We ran PBEsol on PbSc3Te6 (C2/m, No. 12) and found that its E_form is -0.95 eV/atom.
When LaTa2O6 (P4/mmm, No. 123) is calculated with r²SCAN, the optical transmission window width above the lowest-energy plasmon is 0.00 eV, the width of the hyperbolic energy window is 0.14 eV, the C* value in CIELAB colour space is 5, the L* value is 29, the a* is 5 and the yellowness (b*) is -2.
When MgAl5 (P63/mmc, No. 194) is calculated with r2SCAN, for the best-conducting or the mean polarisation, the lowest plasmon energy for the most conductive or the average polarisation is 15.12 eV.
When a (100)-oriented surface of Sr6Mg23In (Fm-3m, No. 225) (different surface termination) is calculated with r²SCAN, the specific surface energy is 0.68 J/m^2.